Computed values

We ran optB86b-vdW on r²SCAN geometries on Na in an interstitial position in hexagonal Ti<sub>3</sub>SiC<sub>2</sub> (P6<sub>3</sub>/mmc) (remark: not checked against measurements; it pushes an atom of Si off its site) and found that its solution energy (against bulk Na) is 3.93 eV.

We ran r²SCAN+rVV10 on one Ne atom in Ga<sub>2</sub>O<sub>3</sub> in non-crystalline form (site of lowest insertion energy in one supercell, nearest atom of the unperturbed glass 2.41 Å from its center, tightest contact Ne–O 2.54 Å) (remark: not checked against measurements; a learned potential made the glass) and found that its solution energy (from the free gas, negative if bound) is 0.11 eV and its zero-point correction to the solution energy is 0.03 eV.

When one Ne atom in amorphous InGaZnO4 (at one cell's lowest site, centred 2.39 Å from the nearest atom of the undisturbed glass, closest contact Ne to Zn 2.47 Å) is calculated with PBE0-D3(BJ) on r²SCAN+rVV10 geometries (remark: not checked against measurements; a learned potential made the glass), the solution energy (from the free gas, negative if bound) is 0.48 eV.

When Br bound to the Ir vacancy in orthorhombic IrSi (Pnma) (Br with 6 Si and 1 Ir neighbors, incl. vacancy formation, μ_Br from HBr with H<sub>2</sub> released, μ_Ir from pure Ir) is calculated with r2SCAN (remark: not checked against measurements), the solution energy (without zero-point energy) is 4.80 eV and the solution energy (with zero-point energy) is 4.81 eV.

When Os on Ti's site in TiN (Fm-3m) (rich limits set by the pure elements or spontaneous vacancies, ignoring other compounds) is calculated with PBEsol on r²SCAN geometries (remark: not checked against measurements), the solution energy (Ti-rich, Os from bulk Os) is 4.78 eV and the solution energy (N-rich, Os from bulk Os) is 2.24 eV.

When an extra Ir atom in amorphous TiSi2O6 (charge +1, Fermi level at mid-gap, mean over cells' lowest sites) is calculated with r2SCAN (remark: not checked against measurements; a learned potential made the glass), the solution energy (against bulk Ir) is 3.06 eV and the solution energy (against a free Ir atom) is -4.04 eV.

We ran r2SCAN on Nb on Sc's site in ScAl (Pm-3m) (rich limits set by the pure elements or spontaneous vacancies, ignoring other compounds) (remark: not checked against measurements) and found that its solution energy (Sc-rich, Nb from bulk Nb) is 1.08 eV and its solution energy (Al-rich, Nb from bulk Nb) is 0.10 eV.

We ran HSE06 on r²SCAN geometries on an extra Ag atom in amorphous GeSe2 (charge +1, Fermi level at mid-gap, mean over cells' lowest sites) (remark: not checked against measurements; a learned potential made the glass; the guest binds to a flaw of the glass in some cells; the glass settled further in some cells) and found that its solution energy (against a free Ag atom) is -2.30 eV.

When an extra Co atom in amorphous TeO2 (charge -1, Fermi level at mid-gap, mean over cells' lowest sites) is calculated with r²SCAN+rVV10 on r²SCAN geometries (remark: not checked against measurements; a learned potential made the glass; charge or spin leaves the guest in some cells), the solution energy (against bulk Co) is 0.69 eV and the solution energy (against a free Co atom) is -4.21 eV.

When one additional Mo atom in an amorphous SiOₓ network with x = 1.75 (charge 0 e, most stable site in each amorphous cell, cell-averaged) is calculated with r²SCAN+rVV10 on r²SCAN geometries (remark: not checked against measurements; the glass is a bond-switching model), the solution energy (against bulk Mo) is 4.46 eV and the solution energy (against a free Mo atom) is -1.53 eV.

When an added Ti atom in a-W<sub>39</sub>Si<sub>23</sub>N<sub>38</sub> (inserted into the largest voids, then relaxed, average over sites) is calculated with RPBE on r²SCAN geometries (remark: not checked against measurements; a learned potential made the glass; an estimate, as the glass settled further at some sites; the glass settled further at some sites), the solution energy (against bulk Ti) is -1.41 eV.

We ran optB86b-vdW on r²SCAN geometries on Fe on Ti's site in TiSi (Pnma) (rich limits set by the pure elements or spontaneous vacancies, ignoring other compounds) (remark: not checked against measurements) and found that its solution energy (Ti-rich, Fe from bulk Fe) is 2.19 eV and its solution energy (Si-rich, Fe from bulk Fe) is 0.64 eV.